DFT results

Q: What does SevenNet-l3i5 (machine-learned potential) give for RhNi4 [I4/mmm, #139]?
A: The lowest q = 0 optical phonon frequency ν_opt (minus sign if imaginary) is 97.00 cm⁻¹.

Q: What does MACE-MPA-0 (machine-learned potential) give for KRuAlH6 [P312, #149]?
A: The lowest q = 0 optical phonon frequency ν_opt (minus sign if imaginary) is 66.58 cm⁻¹.

Task: estimate the PBEsol result for Sn4SSe2Te [P4mm, #99].
Answer: lowest q = 0 optical phonon frequency ν_opt (minus sign if imaginary) -68.74 cm⁻¹

Q: What does GFN1-xTB (tight binding) give for CuAg7 [Fm-3m]?
A: The lowest q = 0 optical phonon frequency ν_opt (minus sign if imaginary) is 51.69 cm⁻¹.

Task: estimate the PET-OMat-S (machine-learned potential) result for Ir3Au [R-3m].
Answer: lowest q = 0 optical phonon frequency ν_opt (minus sign if imaginary) 53.09 cm⁻¹

Q: What does r2SCAN+D3(BJ) give for ordered MoS0.5Se1.5 [P3m1, #156] (+3% biaxial strain in the (0001) plane, other dimensions held)?
A: The lowest q = 0 optical phonon frequency ν_opt (minus sign if imaginary) is 23.93 cm⁻¹.

Task: estimate the HSE06 result for HfTa2N [P4/nmm, #129].
Answer: lowest q = 0 optical phonon frequency ν_opt (minus sign if imaginary) 75.70 cm⁻¹

Q: What does MACE-MPA-0 (machine-learned potential) give for PtIrCu2Al6 [P3m1]?
A: The lowest q = 0 optical phonon frequency ν_opt (minus sign if imaginary) is 64.48 cm⁻¹.

Q: What does PET-MAD-S 1.6 (machine-learned potential) give for Sr2AgCuS2F2 [P-4m2]?
A: The lowest q = 0 optical phonon frequency ν_opt (minus sign if imaginary) is -66.43 cm⁻¹.

Task: estimate the MACE-MPA-0 (machine-learned potential) result for V7Ir [I4/mmm, #139].
Answer: lowest q = 0 optical phonon frequency ν_opt (minus sign if imaginary) 124.4 cm⁻¹

Task: estimate the SevenNet-l3i5 (machine-learned potential) result for CoAu4Mg3 [I4/mmm, #139].
Answer: lowest q = 0 optical phonon frequency ν_opt (minus sign if imaginary) 28.41 cm⁻¹

Q: What does r2SCAN give for LiVOsSn [F-43m]?
A: The lowest q = 0 optical phonon frequency ν_opt (minus sign if imaginary) is 172.8 cm⁻¹.

Task: estimate the PET-OMat-S (machine-learned potential) result for HfTi2Ni4Sb4 [Ama2].
Answer: lowest q = 0 optical phonon frequency ν_opt (minus sign if imaginary) 66.49 cm⁻¹

Q: What does PBEsol give for cubic calcium titanium trioxide?
A: The lowest q = 0 optical phonon frequency ν_opt (minus sign if imaginary) is -136.1 cm⁻¹, the mean electronic dielectric constant ε∞ is 6.316, the n∞ (orientational average) is 2.513 and the birefringence (ne − no) is 0.000.
Measurements on CaTiO3 (Pnma) find an electronic permittivity of 6 (square of refractive index). Measurements on CaTiO3 (perovskite, Pnma) find a refractive index of 2.34 (at 589 nm) and a size of the birefringence of 0.017 (at 589 nm).

Task: estimate the PBEsol result for tetragonal barium metatitanate.
Answer: lowest q = 0 optical phonon frequency ν_opt (minus sign if imaginary) -109.6 cm⁻¹, mean electronic dielectric constant ε∞ 6.201, n∞ (orientational average) 2.490 and birefringence (ne − no) -0.144
When it is measured, the electronic permittivity is 5.76 (approximate, square of visible refractive index 2.4), the refractive index is 2.365 (at 546 nm) and the size of the birefringence is 0.097 (single crystal, at 450 nm).

Task: estimate the PBEsol result for CsRb2PO4 [I-42m, #121].
Answer: lowest q = 0 optical phonon frequency ν_opt (minus sign if imaginary) -33.20 cm⁻¹

Task: estimate the PBEsol result for wurtzite cadmium monosulfide [P6_3mc, #186] (started as wurtzite).
Answer: lowest q = 0 optical phonon frequency ν_opt (minus sign if imaginary) 44.10 cm⁻¹

Task: estimate the PBEsol result for CsNa2As [Pmmn, #59].
Answer: lowest q = 0 optical phonon frequency ν_opt (minus sign if imaginary) 40.25 cm⁻¹

Task: estimate the PBEsol result for Fe6Pt5Ni [Immm, #71].
Answer: lowest q = 0 optical phonon frequency ν_opt (minus sign if imaginary) 94.21 cm⁻¹

Task: estimate the r2SCAN result for VCrMnGe [F-43m, #216] (remark: doubtful).
Answer: lowest q = 0 optical phonon frequency ν_opt (minus sign if imaginary) 219.9 cm⁻¹

Task: estimate the HSE06+D3(BJ) result for C14H16Ag2N6O8 [P-1, #2] (at 4 GPa).
Answer: lowest q = 0 optical phonon frequency ν_opt (minus sign if imaginary) 46.00 cm⁻¹

Task: estimate the r2SCAN+D3(BJ) result for Mo2S2SeTe [P3m1].
Answer: lowest q = 0 optical phonon frequency ν_opt (minus sign if imaginary) 28.80 cm⁻¹

Q: What does CHGNet 0.3.0 (machine-learned potential) give for Cu2NiSn [P4/mmm, #123] (-4.5% uniaxial strain along [110], other dimensions held)?
A: The lowest q = 0 optical phonon frequency ν_opt (minus sign if imaginary) is 85.52 cm⁻¹.

Task: estimate the PBEsol result for TaTi3P2 [I4mm, #107].
Answer: lowest q = 0 optical phonon frequency ν_opt (minus sign if imaginary) 126.5 cm⁻¹

Q: What does MACE-MPA-0 (machine-learned potential) give for Co2FeAl4 [I4mm, #107]?
A: The lowest q = 0 optical phonon frequency ν_opt (minus sign if imaginary) is 91.63 cm⁻¹.

Q: What does rVV10 give for C4H5BrN2O [P-1, #2] (at 3 GPa)?
A: The lowest q = 0 optical phonon frequency ν_opt (minus sign if imaginary) is -51.84 cm⁻¹.

Task: estimate the PBEsol result for InGa5P3As3 [Pmm2, #25].
Answer: lowest q = 0 optical phonon frequency ν_opt (minus sign if imaginary) 57.33 cm⁻¹

Q: What does MACE-MPA-0 (machine-learned potential) give for ordered In0.2Ga0.8N [Cm, #8]?
A: The lowest q = 0 optical phonon frequency ν_opt (minus sign if imaginary) is 102.0 cm⁻¹.

Task: estimate the PBEsol result for Pt3Ir2Al [Cmmm, #65].
Answer: lowest q = 0 optical phonon frequency ν_opt (minus sign if imaginary) 41.91 cm⁻¹

Q: What does SevenNet-0+D3(BJ) (machine-learned potential) give for BiHBrI [P3m1, #156]?
A: The lowest q = 0 optical phonon frequency ν_opt (minus sign if imaginary) is -96.84 cm⁻¹.

Task: estimate the PBEsol result for RuCo4Cu4 [I4/mmm, #139].
Answer: lowest q = 0 optical phonon frequency ν_opt (minus sign if imaginary) 146.3 cm⁻¹

Q: What does MACE-MPA-0 (machine-learned potential) give for CdSnCl6 [P312, #149]?
A: The lowest q = 0 optical phonon frequency ν_opt (minus sign if imaginary) is 44.12 cm⁻¹.